First-principles data

compound; space group; theory; result
Zr8O3N; C2/m; r²SCAN; net spin moment 0.00 Bohr magnetons per atom
La4GeTe3; I4/mmm, No. 139; r²SCAN; volume per atom 33.6 Å3/atom